* O$_{2}$ interstitial in amorphous Ga-Zn oxide with a cation ratio of Ga:Zn = 5:1, located by a void, where at net charge 0 it sits as triplet molecular O$_{2}$, one end forming a 2.46 Å Zn–O bond and the other O free of metal bonds: DFT-HSE06 (remark: a learned potential made the glass; not checked against measurements, and a related check on crystals missed; one site in one model) (0/2−) level's depth below the conduction band minimum 1.08 eV, (0/−) level's depth below the conduction band minimum 1.14 eV, (−/2−) level's depth below the conduction band minimum 1.02 eV
* interstitial O in amorphous In-Ga-Zn oxide (In:Ga:Zn = 3:1:2), at a site where it rests at charge 0 as a peroxide ion, with O bonded to In at 2.12 Å, In at 2.20 Å, and O bonded to Zn at 2.03 Å, In at 2.19 Å, In at 2.27 Å: HISS (remark: a learned potential made the glass; not checked against measurements, and a related check on crystals missed; a single hole may be bound too weakly; one site in one model) (0/−) level's depth below the conduction band minimum 0.91 eV, (−/2−) level's depth below the conduction band minimum 1.21 eV, (0/−) level relative to the valence band maximum 2.27 eV, (−/2−) level relative to the valence band maximum 1.97 eV